Computed values

Formula	Space group	Method	Energy of mixing from Ba2SiS4 and Ba2SiTe4 in the Ama2 structure [meV/atom]
Ba4Si2Te5S3	P1, no. 1	PBEsol	-15.22